InGaZnO4 with an amorphous structure, In atom (bonded to 5 O; to 6 O without the defect; 2.37 Å from the defect) at an O vacancy (charge 0; the missing O was bonded to 1 In, 2 Ga and 1 Zn; nearest metals Ga at 1.5 Å, Ga at 1.7 Å, Zn at 2.2 Å, In at 2.4 Å and Ga at 3.5 Å) / r2SCAN (remark: such values missed their lab check, which had only other elements; a learned potential made the glass; the sign means little, as η is near 1) / ¹¹⁵In C_Q -252 MHz / η (EFG) 0.91